[r²SCAN + spin-orbit coupling] Li3Ta7O19 (No. 176): valence-band spin splitting = 0.00 meV, linear-in-k valence-band spin-splitting parameter = 0.00 eV Å, energy separation of the spin-split conduction bands = 0.00 meV, CB spin-splitting coefficient α = 0.00 eV Å